First-principles data

Formula & System & Theory & Remark & ⟨ICOHP⟩ of F–Mg bonds, added F bound to 4 Mg [eV] & ICOBI_avg (F–Mg) for added F with 4 F–Mg bonds \\
\hline
initially clean MgO(100) with 8.5 nm⁻² of O replaced, each by 2 F & in-plane supercell area: 1.41 nm2 & r2SCAN+rVV10 & a rebuilt layer, which a real surface needn't reach; from a provisional projection & -1.02 & 0.08 \\